transition state for the gas-phase ligand-exchange reaction Mo(CH₂CHCH₂)₄ + Al(CH₃)₃ → Mo(CH₂CHCH₂)₃(CH₃) + Al(CH₂CHCH₂)(CH₃)₂, along the singlet reaction coordinate by ωB97X-D3(BJ) => unsigned imaginary frequency νi 436 cm⁻¹, overall charge on the first reactant's atoms by Hirshfeld (stockholder) partitioning 0.15 e
Si(110):H (1 H per top Si) + 3.2 HCl/nm², recoil ejection of SiHCl2 from the surface, whole SiHCl₂ group kicked along the outward surface normal, 1 Si–Si bond to the surface, group's Si atom 1.43 Å below the topmost atom, 1.25 nm² cell, 0 K by r²SCAN+rVV10 on r²SCAN geometries (remark: the same calculation in r2SCAN missed its lab check on differences between elements' cohesive energies) => frozen-fragment dissociation energy for loss of neutral SiHCl₂ 3.19 eV
Sb_6 cluster on the bare buckled-dimer Ge(100) surface in its p(2×2) cell, most stable configuration found, no reaction with the surface by HSE06+D3(BJ)//r²SCAN+rVV10 (remark: the same calculation in r2SCAN+rVV10 missed its lab check) => Eb = (E_slab + n E_atom − E_cluster/slab)/n 3.37 eV, ΔE of fission into supported clusters of size 4 and 2 0.06 eV
ZrO₂ on Al₂O₃ (both amorphous), O vacancy (charge +1; spin moment 1 μB; 5.7 Å into the amorphous ZrO2 from the interface; nearest its centre are Zr at 2.1 Å, Zr at 2.1 Å and Zr at 2.2 Å) in a stack by PBEsol on HSE06 geometries (remark: atoms' shifts narrowly missed their lab check; one small model of the interface) => defect-induced initial-state O 1s binding-energy shift for one atom 3.5 Å from the defect center (higher-valued of 2 site types at that distance) 0.19 eV, defect-induced initial-state O 1s CLS of a single atom at 3.6 Å from the centre of the defect 0.11 eV, defect-induced initial-state O 1s CLS of a single atom at 3.8 Å from the centre of the defect 0.25 eV, initial-state ΔBE(O 1s) due to the defect (single atom, lower ΔBE of 2 site types 3.9 Å from defect center) 0.13 eV, defect-induced initial-state O 1s binding-energy shift for one atom 3.9 Å from the defect center (higher-valued of 2 site types at that distance) 0.19 eV
reaction of Ta(NH₂)Cl₄ with NH₃ to form Ta(NH₂)₂Cl₃ and HCl in the gas phase by transition-state theory with Eckart tunneling on ωB97M-V//ωB97X-D3(BJ) (remark: this method missed its lab check on rates) => log₁₀ of the second-order rate constant (cm³ molecule⁻¹ s⁻¹) in the infinite-pressure limit at 100 °C -19.8, log₁₀ of the second-order rate constant (cm³ molecule⁻¹ s⁻¹) in the infinite-pressure limit at 200 °C -18.4, log₁₀ of the second-order rate constant (cm³ molecule⁻¹ s⁻¹) in the infinite-pressure limit at 300 °C -17.5, log₁₀ of the second-order rate constant (cm³ molecule⁻¹ s⁻¹) in the infinite-pressure limit at 400 °C -16.7
gas-phase protolysis Pt(MeCp)(CH3)(OH)2 + H2O → Pt(MeCp)(OH)3 + CH4 by PW6B95-D3(BJ)//ωB97X-D3(BJ) (remark: the same calculation in ωB97M-V missed its lab check on activation energies) => enthalpic barrier at 298 K from infinitely separated reactants along the singlet reaction path 198.3 kJ/mol
corundum (Al₂O₃), C atom occupying an O lattice site (C_{O}), spin-polarized, total moment 2 μB at charge state 0 and 1 μB at charge state -1 by DD-r²SCAN (remark: such values missed their lab check) => vertical luminescence energy for conduction-band electron capture, initial defect charge 0 3.73 eV, vertical photoionisation energy for electron release from charge state -1 6.78 eV, vertical transition energy for radiative hole capture, initial charge state -1 3.37 eV, vertical optical transition energy for hole ionization at q = 0 6.42 eV
parallel-plate capacitor of wurtzite-type Al₀.₆₇Sc₀.₃₃N(0001) with both W(110) plates grounded, 8 cation planes thick, ordered alloy with zigzag chains of the rarer cation, bcc W strained to fit the film, abrupt single-domain model, with 1 N added for each outermost cation at its top interface, polarized toward the top interface, at the interface that the polarization points away from by r²SCAN+rVV10 (remark: not checked against measurements) => density of atomic contacts across the interface between film-side N and electrode-side W 18.1 per nm², shortest N(film)–W(electrode) distance 2.05 Å, mean separation of film N and electrode W atoms in contact across the interface 2.31 Å, density of atomic contacts across the interface between film-side Al and electrode-side W 18.1 per nm², shortest Al(film)–W(electrode) distance 2.68 Å, mean separation of film Al and electrode W atoms in contact across the interface 3.05 Å
α-quartz SiO2(0001) with 9.7 geminal silanols per nm², Cl atom (in Cl5Si2; bonded to Si; one of 5 alike) of the adsorbed product of the step O-H* + Si2Cl6 → O-Si(SiCl3)Cl2* + HCl (SiCl3 = trichlorosilyl), coverage 0.70 per nm² by r²SCAN on r²SCAN+rVV10 geometries (remark: the product may have lower forms) => ground-state Bader charge of Cl -0.73 e, Bader charge on core-ionised Cl, counting the hole's positive charge 0.03 e, Bader electrons gained by the adsorbate upon core-hole creation (overestimates the charge transfer) 0.08, range of initial-state Cl 2p3/2 core-level shifts among like atoms (max − min) 0.07 eV
clean Al(111) surface, Cl atom (in Cl3Ti; bonded to Ti, and to Al of the surface; one of 2 alike) of the adsorbed product of the step TiCl4 → TiCl3* + Cl*, at a coverage of 0.91/nm² by r²SCAN ΔSCF on r²SCAN+rVV10 geometries (remark: its lab check passed, but had no case like this; the product may have lower forms) => Cl 2p3/2 BE (vs. EF, one-point calibration to experiment) 198.95 eV
AlH2(Cp)* → AlH₂* + (Cp)* on Al/Ru-terminated RuAl(110) by harmonic transition-state theory on rev-vdW-DF2 (remark: this method missed its lab check on barriers; an adsorbate's ring lies on the surface, and has nearly left its metal; only an estimate, as no saddle converged; further bonds break past the saddle) => lg(k_fwd/s⁻¹) at 200 °C 6.5, lg(k_fwd/s⁻¹) at 300 °C 7.8, lg(k_fwd/s⁻¹) at 400 °C 8.8
reaction of GaH(CH₃)₂ with H₂ to form GaH₂(CH₃) and CH₄ in the gas phase by transition-state theory with Eckart tunneling on ωB97M-V//ωB97X-D3(BJ) (remark: this method missed its lab check on rates) => log₁₀ of the second-order rate constant (cm³ molecule⁻¹ s⁻¹) in the infinite-pressure limit at 100 °C -30.4, log₁₀ of the second-order rate constant (cm³ molecule⁻¹ s⁻¹) in the infinite-pressure limit at 200 °C -26.7, log₁₀ of the second-order rate constant (cm³ molecule⁻¹ s⁻¹) in the infinite-pressure limit at 300 °C -24.1, log₁₀ of the second-order rate constant (cm³ molecule⁻¹ s⁻¹) in the infinite-pressure limit at 400 °C -22.3
gaseous Co(MeCp)(chd), name: (1,3-cyclohexadiene)(methylcyclopentadienyl)cobalt by binary-encounter-Bethe (BEB) theory on G0W0 levels//ωB97X-D3(BJ) (remark: not checked against measurements) => total electron-impact ionization cross section at 50 eV 33.1 Å², total electron-impact ionization cross section at 70 eV 35.2 Å², total electron-impact ionization cross section at 100 eV 34.6 Å², total electron-impact ionization cross section at 200 eV 28.2 Å², total electron-impact ionization cross section at 500 eV 17.0 Å², total electron-impact ionization cross section at 1000 eV 10.5 Å²
the reaction CCCH(O)O* → HCOO* + C2* on Ir(100) by r²SCAN+rVV10//rev-vdW-DF2 (remark: the same calculation in rev-vdW-DF2 missed its lab check) => barrier height from the adsorbed reactant to the transition state 0.41 eV
the reaction Si3H8* → SiH3SiH2SiH2* + H* on Si-terminated TaSi2(10-12) precovered with 9.2 Cl per nm², 1.53 nm² cell by rev-vdW-DF2 (remark: this method missed its lab check on clean surfaces' barriers; the surface itself rearranges; an adsorbed state may be short-lived; it may split as it lands; the layer has a lower arrangement that the search missed; the layer rearranges into a higher form than its reference, and a lower one may exist; may include a further rebuilding of the surface; the layer is metastable; getting through the layer probably has a higher barrier) => barrier height from the adsorbed reactant to the transition state 0.93 eV
monoclinic HfO₂ (space group P2₁/c, #14), Sc–Y defect pair (Sc_{Hf}–Y_{Hf}), lowest-energy configuration for each charge state by hybrid DFT (HSE06) (remark: not checked against measurements) => formation energy change ΔE_form of the defect in charge state 0 for a -1.5% hydrostatic change in cell volume 156 meV, formation energy change ΔE_form of the defect in charge state 0 for a +1.5% hydrostatic change in cell volume -144 meV, E_form(ε_biax = -2%) − E_form(ε_biax = 0), (001) plane, q = 0 232 meV, E_form(ε_biax = +2%) − E_form(ε_biax = 0), (001) plane, q = 0 -285 meV, strain-induced shift in formation energy for charge state q = 0, uniaxial stress along [100], ε = -1% 75 meV, strain-induced shift in formation energy for charge state q = 0, uniaxial stress along [100], ε = +1% -75 meV
GaN, Ca–Si defect pair (Ca_{Ga}–Si_{Ga}), charge +1, spin 1/2, about C1 symmetry, nucleus: Ga with 4 N at 1.94 to 1.95 Å, 3.38 Å from the atom with the most spin by r²SCAN on HSE06 geometries => ⁶⁹Ga quadrupole coupling constant -3.25 MHz, site spin magnetisation (Voronoi-cell integration) -0.002 electrons
4H-SiC(0001), with one OH on each top Si atom, band of the torsion of CH3 bonded to Si (mixed with the skeletal bend at Si bonded to three C and O; 2 modes per cell) at the reacting site after the step O-H* + SiMe3(NMe2) → O-SiMe3* + HNMe2, 1.0 nm² cell by r²SCAN+rVV10 (remark: an idealized termination; the product may have lower forms; less sure, as it couples to atoms that were held) => harmonic vibrational frequency of the band's lowest mode 312 cm⁻¹, harmonic frequency ω of the band's highest-frequency mode 324 cm⁻¹
tantalum interstitial in amorphous Al₂O₃, charge state q = 0, lowest-energy site per supercell, averaged over supercells by r²SCAN+rVV10 on r²SCAN geometries (remark: not checked against measurements; a learned potential made the glass) => solution energy relative to bulk Ta 4.26 eV, formation energy with μ_Ta set to the energy of an isolated Ta atom -4.05 eV
oxygen vacancy near the HfSiO₄/Si(001) interface, 0.4 Å into the amorphous HfSiO4 from interface 1, the upper (001) face of Si against HfSiO4, total charge 0, reaction: the O vacancy + H2 → 2 H on its cations by RPBE + transition-state theory with a kT/h prefactor (remark: one path at one site in one model; not checked against measurements) => log10 kf (kf in s⁻¹, ZPE-corrected) at 125 °C 2.7, log10 kf (kf in s⁻¹, ZPE-corrected) at 400 °C 7.1, log10 of the ZPE-corrected reverse rate constant in s⁻¹ at 125 °C 2.2, log10 of the ZPE-corrected reverse rate constant in s⁻¹ at 400 °C 6.8
GaSb, Sb on the Ga site (Sb_{Ga}), spin-polarized, total moment 1 μB at charge state +1 and 0 μB at charge state 0 by HISS (remark: such values missed their lab check) => emission FWHM at 0 K for electron capture in charge state +1 0.07 eV, emission FWHM at 0 K for hole capture in charge state 0 0.07 eV
W₂C (space group P-31m, #162), vacancy-mediated Ir diffusion, occupying the W lattice site, associated with a missing W atom by DFT (r2SCAN) => Bader charge on Ir at the saddle point -0.45 e, magnetic moment of Ir at the transition state 0 Bohr magnetons, V_rel (saddle point) -3.5 Å³, d_min(Ir-C) at the TS 2.12 Å, d_min(Ir-W) at the TS 2.66 Å
pristine rutile GeO₂(110) after adsorption of 2.8 HBr/nm², removal of one surface atom as H2O(g), 1.07 nm² surface cell by rev-vdW-DF2//r²SCAN+rVV10 (remark: not checked against measurements; an upper bound; sensitive to the slab's thickness) => ΔE_removal at the most favorable site found, with any ligands drawn from the surface 2.96 eV
HfO₂ with the monoclinic P21/c structure and dual cation substitution by Mg (6.25%) and Mo (6.25%), fully relaxed, single Hf₂₈Mg₂Mo₂O₆₄ SQS by DFT-PBEsol (remark: not checked against measurements) => average ion-clamped dielectric constant ε∞ 5.22